Computed values

| Crystal | System | Functional | Remark | Result |
|---|---|---|---|---|
| dissociation step *Ru(CH₂CHCHCH)(CO)₃ → *Ru(CO)₃ + *CH₂CHCHCH on the (0001) facet of Ru | - | RPBE//rev-vdW-DF2 | the barrier may be far too high, as the path may not begin at the reactant's lowest pose | activation barrier relative to the adsorbed reactant 0.18 eV |
| surface reaction CH₄_ads → CH₃_ads + H_ads on Ir(111) with 7.8 × 10¹⁴ cm⁻² of preadsorbed CH | supercell area of 1.03 nm² | r²SCAN+rVV10//rev-vdW-DF2 | the same calculation in rev-vdW-DF2 missed its lab check on clean surfaces' barriers | activation barrier relative to the adsorbed reactant 0.97 eV; activation barrier for the back reaction starting from separately adsorbed products 0.83 eV; ETS − E(gas-phase reactant) 0.78 eV; TS energy shift, covered minus clean surface, gas-referenced 0.46 eV |
| *CH₃C(O)CHC(CH₂)O → *CH₃C(O)CHCCH₂ + *O over Mo(321) | - | rev-vdW-DF2 | this method missed its lab check | activation barrier relative to the adsorbed reactant 0.69 eV |
| reaction CH3NH2* → CH3* + NH2* on Si/Ti-terminated C54-TiSi2(131) (axes a < b < c) | - | rev-vdW-DF2 | this method missed its lab check | activation barrier relative to the adsorbed reactant 1.83 eV; ETS − E(gas-phase reactant) 0.20 eV |
| reaction ZrCp2* → Zr(cyclo[CCHCHCHCH])(Cp)* + H* on Si-terminated ZrSi2(021) (axes c < a < b) | - | optB88-vdW//rev-vdW-DF2 | the same calculation in rev-vdW-DF2 missed its lab check | activation barrier relative to the adsorbed reactant 0.48 eV |
| conversion of adsorbed MoO₂(NH) to adsorbed MoO(OH)N on Mo/N-terminated β-Mo₂N(001) | - | optB88-vdW//rev-vdW-DF2 | the same calculation in rev-vdW-DF2 missed its lab check | activation barrier relative to the adsorbed reactant 1.81 eV |
| *CH₂C(CH)O → *CH₂C(C)O + *H over Rh(111) | - | r²SCAN+rVV10//rev-vdW-DF2 | the same calculation in rev-vdW-DF2 missed its lab check; the slab's lower magnetic state isn't used | activation barrier relative to the adsorbed reactant 0.56 eV |
| the reaction SiBrCl2* → SiBrCl* + Cl* on Si-terminated hexagonal MoSi2(10-11) | - | optB88-vdW//rev-vdW-DF2 | the same calculation in rev-vdW-DF2 missed its lab check; the surface itself rearranges | activation barrier relative to the adsorbed reactant 0.34 eV |
| the reaction CH3N(CH2)CH3* → CH3N(CH)CH3* + H* on Al-terminated Al3Ti(110) | - | optB88-vdW//rev-vdW-DF2 | the same calculation in rev-vdW-DF2 missed its lab check | activation barrier relative to the adsorbed reactant 1.04 eV |
| scission of chemisorbed CCCCC into adsorbed CCC and adsorbed C2 on CsCl-type RuSi(110) with Ru/Si termination | - | r²SCAN+rVV10//rev-vdW-DF2 | the same calculation in rev-vdW-DF2 missed its lab check; the surface itself rearranges | activation barrier relative to the adsorbed reactant 1.58 eV |
| *CF₃C(O)₂CHC(O)CF(O)O → *CF₃C(O)₂CHC(O)CFO + *O over Cu(111) | - | optB88-vdW//rev-vdW-DF2 | the same calculation in rev-vdW-DF2 missed its lab check | activation barrier relative to the adsorbed reactant 0.08 eV |